formula  symmetry  system  theory  result
ScTaGa2  Pmmm  -  RPBE  theoretical band gap 0.0 eV
hexagonal Cu2SeTe  P-6m2  uniaxial strain ε = +1.6% along [0001]  LDA  density of states within about 0.2 eV of the Fermi level 0.544 states/eV per atom; mean Fermi velocity 6.788 10⁵ m/s